Simulation summary

* Ta3NbMn4 (space group Pmmm): r²SCAN Ta 5d electron count per atom (filled states) 4.0, normalized first moment of the occupied Ta 5d projected density of states about EF -2.83 eV, Nb 4d electron count per atom (filled states) 4.3, normalized first moment of the occupied Nb 4d projected density of states about EF -2.80 eV, Mn 3d electron count per atom (filled states) 6.0, normalized first moment of the occupied Mn 3d projected density of states about EF -1.91 eV
* Ba2AlSbTe5 (space group Pnma): r2SCAN+rVV10 Ba 5p electron count per atom (filled states) 6.0, occupied Ba 5p band centre relative to the VBM -12.92 eV, Al 3p electron count per atom (filled states) 2.0, Sb 5s electron count per atom (filled states) 1.9, occupied Sb 5s band centre relative to the VBM -8.43 eV, Sb 5p electron count per atom (filled states) 2.8
* Tl2TaCl4F2 (space group C2/m): r2SCAN+rVV10 Tl 6s electron count per atom (filled states) 2.0, occupied Tl 6s band centre relative to the VBM -5.18 eV, Tl 6p electron count per atom (filled states) 0.5, occupied Tl 6p band centre relative to the VBM -4.97 eV, Ta 5d electron count per atom (filled states) 2.8, occupied Ta 5d band centre relative to the VBM -4.87 eV
* Ra2LuPoO6 (space group Fm-3m): r²SCAN Lu 5d electron count per atom (filled states) 1.4, normalized first moment of the occupied Lu 5d projected density of states about EF -3.74 eV, Lu 4f electron count per atom (filled states) 14, normalized first moment of the occupied Lu 4f projected density of states about EF -2.99 eV, Po 6p electron count per atom (filled states) 1.5, normalized first moment of the occupied Po 6p projected density of states about EF -5.61 eV
* CdFe2I8 (space group C2/m): r2SCAN+U+rVV10 Cd 4d electron count per atom (filled states) 10, occupied Cd 4d band centre relative to the VBM -7.93 eV, Fe 3d electron count per atom (filled states) 6.1, occupied Fe 3d band centre relative to the VBM -5.44 eV, I 5p electron count per atom (filled states) 5.4, occupied I 5p band centre relative to the VBM -1.49 eV
* NiPt2In4 (space group R-3m): r²SCAN In 5p electron count per atom (filled states) 1.9, normalized first moment of the occupied In 5p projected density of states about EF -3.51 eV
* KLiPa2S5 (space group I4/mcm): r²SCAN K 3p electron count per atom (filled states) 6.0, occupied K 3p band centre relative to the VBM -14.76 eV, Pa 6d electron count per atom (filled states) 2.5, Pa 5f electron count per atom (filled states) 1.7, occupied Pa 5f band centre relative to the VBM -1.87 eV, S 3p electron count per atom (filled states) 4.6
* Mg2PtGa3 (space group P63/mmc): r²SCAN Pt 5d electron count per atom (filled states) 9.1, normalized first moment of the occupied Pt 5d projected density of states about EF -4.17 eV, Ga 4s electron count per atom (filled states) 1.1, normalized first moment of the occupied Ga 4s projected density of states about EF -7.21 eV, Ga 4p electron count per atom (filled states) 2.7, normalized first moment of the occupied Ga 4p projected density of states about EF -4.14 eV
* Ca2CoAuN (space group P4/mmm): r²SCAN Co 3d electron count per atom (filled states) 7.7, normalized first moment of the occupied Co 3d projected density of states about EF -2.37 eV, Au 5d electron count per atom (filled states) 9.9, normalized first moment of the occupied Au 5d projected density of states about EF -4.86 eV, N 2p electron count per atom (filled states) 4.5, normalized first moment of the occupied N 2p projected density of states about EF -4.47 eV
* C2H12Fe2N2O10P2 (space group P21/c): r2SCAN+U+rVV10 C 2p electron count per atom (filled states) 2.9, occupied C 2p band centre relative to the VBM -5.21 eV, P 3p electron count per atom (filled states) 1.1, occupied P 3p band centre relative to the VBM -4.95 eV, O 2p electron count per atom (filled states) 5.1, occupied O 2p band centre relative to the VBM -2.88 eV
* HfTiN2 (space group R-3m): r²SCAN Hf 5d electron count per atom (filled states) 2.3, normalized first moment of the occupied Hf 5d projected density of states about EF -5.06 eV, Ti 3d electron count per atom (filled states) 2.5, normalized first moment of the occupied Ti 3d projected density of states about EF -3.60 eV, N 2p electron count per atom (filled states) 4.2, normalized first moment of the occupied N 2p projected density of states about EF -5.65 eV
* Ti2WRu (space group P4/mmm): r²SCAN Ti 3d electron count per atom (filled states) 2.8, normalized first moment of the occupied Ti 3d projected density of states about EF -1.85 eV, W 5d electron count per atom (filled states) 5.1, normalized first moment of the occupied W 5d projected density of states about EF -1.87 eV, Ru 4d electron count per atom (filled states) 7.4, normalized first moment of the occupied Ru 4d projected density of states about EF -2.57 eV
* Ni15CuSb4 (space group P4/mmm): r²SCAN Sb 5p electron count per atom (filled states) 3.5, normalized first moment of the occupied Sb 5p projected density of states about EF -5.50 eV
* Y8GeP3Se4 (space group R-3m): r²SCAN Y 4d electron count per atom (filled states) 2.0, Ge 4s electron count per atom (filled states) 1.3, normalized first moment of the occupied Ge 4s projected density of states about EF -8.56 eV, Ge 4p electron count per atom (filled states) 3.3, normalized first moment of the occupied Ge 4p projected density of states about EF -2.00 eV, P 3p electron count per atom (filled states) 4.0
* PtAgSb (space group F-43m): r²SCAN Sb 5p electron count per atom (filled states) 3.4, normalized first moment of the occupied Sb 5p projected density of states about EF -3.87 eV
* AgNi2Se3 (space group P-3m1): r²SCAN Ag 4d electron count per atom (filled states) 9.9, normalized first moment of the occupied Ag 4d projected density of states about EF -3.83 eV, Ni 3d electron count per atom (filled states) 8.7, normalized first moment of the occupied Ni 3d projected density of states about EF -1.87 eV, Se 4p electron count per atom (filled states) 4.5, normalized first moment of the occupied Se 4p projected density of states about EF -3.42 eV
* Sc6Ge2SbSe3 (space group C2/m): r²SCAN Sc 3d electron count per atom (filled states) 1.8, normalized first moment of the occupied Sc 3d projected density of states about EF -2.72 eV, Ge 4s electron count per atom (filled states) 1.5, normalized first moment of the occupied Ge 4s projected density of states about EF -8.50 eV, Ge 4p electron count per atom (filled states) 3.4, normalized first moment of the occupied Ge 4p projected density of states about EF -2.02 eV
* Ti4ZnInN2 (space group P-6m2): r²SCAN In 5p electron count per atom (filled states) 2.3, normalized first moment of the occupied In 5p projected density of states about EF -3.36 eV, N 2p electron count per atom (filled states) 4.1, normalized first moment of the occupied N 2p projected density of states about EF -5.63 eV
* TiV4Mn (space group C2/m): r²SCAN Ti 3d electron count per atom (filled states) 3.0, normalized first moment of the occupied Ti 3d projected density of states about EF -1.59 eV, V 3d electron count per atom (filled states) 4.0, normalized first moment of the occupied V 3d projected density of states about EF -1.29 eV, Mn 3d electron count per atom (filled states) 5.8, normalized first moment of the occupied Mn 3d projected density of states about EF -2.09 eV
* Pd5B (space group Cm): r²SCAN Pd 4d electron count per atom (filled states) 9.2, normalized first moment of the occupied Pd 4d projected density of states about EF -2.78 eV, B 2p electron count per atom (filled states) 2.2, normalized first moment of the occupied B 2p projected density of states about EF -4.96 eV
* CrV2Te4 (space group Cm): r²SCAN Te 5p electron count per atom (filled states) 4.5, normalized first moment of the occupied Te 5p projected density of states about EF -3.07 eV
* Sr3Ag9Ga2 (space group Immm): r²SCAN Ag 4d electron count per atom (filled states) 9.9, normalized first moment of the occupied Ag 4d projected density of states about EF -4.92 eV, Ga 4s electron count per atom (filled states) 1.6, normalized first moment of the occupied Ga 4s projected density of states about EF -6.09 eV, Ga 4p electron count per atom (filled states) 2.7, normalized first moment of the occupied Ga 4p projected density of states about EF -2.53 eV
* TiTaB2 (space group Amm2): r²SCAN Ti 3d electron count per atom (filled states) 2.8, normalized first moment of the occupied Ti 3d projected density of states about EF -2.00 eV, Ta 5d electron count per atom (filled states) 3.9, normalized first moment of the occupied Ta 5d projected density of states about EF -2.76 eV, B 2p electron count per atom (filled states) 2.6, normalized first moment of the occupied B 2p projected density of states about EF -3.94 eV
* CsRb3K4I8 (space group R-3m): r2SCAN+rVV10 Cs 5p electron count per atom (filled states) 6.0, occupied Cs 5p band centre relative to the VBM -6.77 eV, Rb 4p electron count per atom (filled states) 6.0, occupied Rb 4p band centre relative to the VBM -9.46 eV, K 3p electron count per atom (filled states) 6.0, occupied K 3p band centre relative to the VBM -12.26 eV
* C16H12Cl4N2O2 (space group C2/c): r2SCAN+rVV10 N 2p electron count per atom (filled states) 3.4, occupied N 2p band centre relative to the VBM -6.58 eV, Cl 3p electron count per atom (filled states) 5.1, occupied Cl 3p band centre relative to the VBM -3.79 eV
* CsCdMnCl6 (space group C2): r2SCAN+U+rVV10 Cs 5p electron count per atom (filled states) 6.0, occupied Cs 5p band centre relative to the VBM -6.39 eV, Cd 4d electron count per atom (filled states) 10, occupied Cd 4d band centre relative to the VBM -6.79 eV, Mn 3d electron count per atom (filled states) 5.0, occupied Mn 3d band centre relative to the VBM -3.64 eV
* Sc3TeS (space group P21/m): r²SCAN S 3p electron count per atom (filled states) 4.7, normalized first moment of the occupied S 3p projected density of states about EF -5.75 eV
* Ag5S2F (space group Cm): r²SCAN Ag 4d electron count per atom (filled states) 9.8, normalized first moment of the occupied Ag 4d projected density of states about EF -3.70 eV, S 3p electron count per atom (filled states) 4.9, normalized first moment of the occupied S 3p projected density of states about EF -3.13 eV, F 2p electron count per atom (filled states) 5.7, normalized first moment of the occupied F 2p projected density of states about EF -3.74 eV
* K2Ag4Se3 (space group C2/m): r²SCAN K 3p electron count per atom (filled states) 6.0, occupied K 3p band centre relative to the VBM -14.20 eV, Ag 4d electron count per atom (filled states) 9.8, occupied Ag 4d band centre relative to the VBM -4.18 eV, Se 4p electron count per atom (filled states) 5.0, occupied Se 4p band centre relative to the VBM -2.58 eV
* BaCuIn2Ge (space group I4mm): r²SCAN Ba 5p electron count per atom (filled states) 5.9, normalized first moment of the occupied Ba 5p projected density of states about EF -13.63 eV, Cu 3d electron count per atom (filled states) 9.8, normalized first moment of the occupied Cu 3d projected density of states about EF -3.09 eV, In 5s electron count per atom (filled states) 1.3, normalized first moment of the occupied In 5s projected density of states about EF -5.28 eV
* Hf4GeP7 (space group Pm): r²SCAN Hf 5d electron count per atom (filled states) 3.1, normalized first moment of the occupied Hf 5d projected density of states about EF -3.60 eV, Ge 4s electron count per atom (filled states) 1.3, normalized first moment of the occupied Ge 4s projected density of states about EF -8.84 eV, Ge 4p electron count per atom (filled states) 2.7, P 3p electron count per atom (filled states) 3.6
* Ni3Rh4Ir2 (space group C2/m): r²SCAN Ni 3d electron count per atom (filled states) 8.7, normalized first moment of the occupied Ni 3d projected density of states about EF -2.17 eV, Rh 4d electron count per atom (filled states) 8.2, normalized first moment of the occupied Rh 4d projected density of states about EF -3.20 eV, Ir 5d electron count per atom (filled states) 7.9, normalized first moment of the occupied Ir 5d projected density of states about EF -3.71 eV